Computed values

interstitial H near the interface of SiO2 on the polar faces of 4H-SiC, 2.0 Å into the amorphous SiO2 from interface 2, the C face, (000-1), of 4H-SiC against SiO2, bonded to 1 O at charge +1, bonded to 1 C at charge -1; HISS (remark: one site in one model; its depth differs with its charge; the same calculation in HSE06 missed its lab check); Et − Ev (+1/-1), 4H-SiC 1.68 eV